DFT results

CsBrF₂ [R-3m], ε_biax = -0.75% in the (0001) plane | DFT (PBEsol) | energy relative to the unstrained cell: 0.213 meV/atom | mean in-plane stress, positive in tension: -0.199 GPa
KMgCuSe₂ [P2/c], under an applied pressure of 6 GPa | DFT (r2SCAN) | longest distance from Mg to its first shell of neighbours: 2.542 Å | change in volume: -17.04 %
alpha-tungsten diphosphide | DFT (PBEsol) | electron-phonon coupling constant λ: 0.330 | electrons' mean free path at 300 K: 6.264 nm
Zr₂PdSb₃ [P-4m2], ε_biax = +1.5% in the (001) plane | DFT (r2SCAN) | density of states within about 0.2 eV of the Fermi level: 0.482 states/eV per atom | energy relative to the unstrained cell: 5.505 meV/atom | mean in-plane stress, positive in tension: 2.588 GPa
Ba₆In₄AsP₇ [P1] | DFT (r2SCAN) | electron effective mass: 0.38 m_e
Ba₂SnOS₃ [Immm] | DFT (PBEsol) | volume: 23.7 Å³/atom
BaLa2Ru [R3m] | hybrid DFT (HSE06) | calculated band gap: 0.00 eV
Mo5WH6 [P-62m] | hybrid DFT (HSE06) | density of states within about 0.4 eV of the Fermi level: 0.340 states/eV per atom | shear modulus (Hill average): 161.2 GPa | Young's modulus (Hill average): 409.6 GPa | highest zone-centre vibration of the computed cell: 1119 cm⁻¹ | energy of mixing from WH and MoH in the P63/mmc structure: -1.498 meV/atom | Poisson's ratio (Hill average): 0.270